First-principles data

formula, space group, system, method, remark, E_surf [J/m^2]
rock-salt lutetium bismuthide(001), -, slab thickness = 12.3 Å, vdW-DF-cx, -, 0.72
zinc-blende CdS, F-43m, "(110) surface, 6.2 Å film", Stillinger-Weber (force field), -, 0.92
hexagonal Mo1 Ru1(112̄0), "P6̄m2, No. 187", slab thickness = 9.6 Å, PET-OMAD-S (machine-learned potential), -, 2.89
tetragonal Al1 In1 Se4 Tl2(100), "I4̄2m, No. 121", slab thickness = 4.0 Å, rev-vdW-DF2, doubtful: it includes the strain energy of another functional's geometry, 0.33